First-principles data

With HISS, we obtain for trigonal barium hafnium titanium oxide Ba<sub>3</sub>HfTi<sub>2</sub>O<sub>9</sub> [P-3m1] a calculated widest gap near the Fermi level of 4.476 eV and a calculated gap between filled and empty levels of 4.476 eV.